First-principles data

Within r2SCAN+rVV10, C4H8CuF2N2O2 in P21/c is found to have an E_form of -0.62 eV per atom.
K2LiTmCl6 (potassium lithium thulium chloride) in P21/c was studied in r2SCAN+rVV10, where its E_form equals -2.47 eV per atom.
Ca3ZrPd4 intermetallic in P4/mmm was studied in DFT (r2SCAN), where its E_form equals -0.67 eV per atom.
V3Co7 in C2/m was studied in DFT (r2SCAN), where its E_form equals -0.01 eV per atom.
HoK2O8RbV2 in P-3m1 was studied in DFT (r2SCAN), where its E_form equals -2.82 eV per atom.
LaCrSi3 (lanthanum chromium silicide) in P63/mmc was studied in DFT (r2SCAN), where its E_form equals -0.48 eV per atom.
Within r2SCAN+U, Sr3Cr2NbO9 (strontium chromium niobium oxide) in P-3m1 is found to have an E_form of -2.96 eV per atom.
Within DFT (r2SCAN), CeAgPb intermetallic in P63mc is found to have an E_form of -0.54 eV per atom.
MnRh3Al4 intermetallic in Pmmm was studied in DFT (r2SCAN), where its E_form equals -0.92 eV per atom.
Within DFT (r2SCAN), Ni2FeSi (nickel iron silicide) in P4/mmm is found to have an E_form of -0.32 eV per atom.
Cs2KAmCl6 (cesium potassium americium chloride) in Fm-3m was studied in r2SCAN+rVV10, where its E_form equals -2.38 eV per atom.
Within DFT (r2SCAN), Cl2F2KRb in I4mm is found to have an E_form of -2.00 eV per atom.
VCuGa intermetallic in I4mm was studied in DFT (r2SCAN), where its E_form equals -0.14 eV per atom.
Within DFT (r2SCAN), LaNi2Ge (lanthanum nickel germanide) in P63/mmc is found to have an E_form of -0.56 eV per atom.
Within r2SCAN+rVV10, K2CaNpSe4 in P2/m is found to have an E_form of -1.81 eV per atom.
CoO8Te3Zn in C2 was studied in r2SCAN+U, where its E_form equals -1.31 eV per atom.